crystal	symmetry	system	functional	remark	result
(001)-oriented NiIrO4 surface	P2/c, monoclinic	film thickness 10.0 Å	LDA	doubtful	work function 6.02 eV
(11-20)-oriented Ce2O2S surface	P-3m1, trigonal	film thickness 3.9 Å	PBEsol	-	γ_surf 1.03 J/m²
antiperovskite Co3SnC	Pm-3m	-	PBEsol	-	spin polarization around the Fermi energy -8.50 %; maximum local spin moment 0.491 Bohr magnetons
Zr2N2Te	P63/mmc	(11-20) surface, 3.7 Å film	HISS	-	calculated lowest direct band-gap energy E_dir 2.022 eV
(10-10)-oriented Zr3Hf2N4 surface	P-3m1, trigonal	film thickness 5.6 Å	r2SCAN	-	γ_surf 2.54 J/m²
Ga2S2Te	I4_1md, tetragonal	Bi_Te defect, site fraction 1/8	HSE06	-	energy of substitution 1.31 eV
GaIn3Te2Se2	Pm, monoclinic	neutral Cu_i defect, relative to the pure elements, supercell of 32 atoms	r2SCAN+D3(BJ)-ATM	doubtful	ΔEf 1.47 eV
Si3GeS4	C2, monoclinic	-	r2SCAN+D3(BJ)	-	volume 24.2 Å³ per atom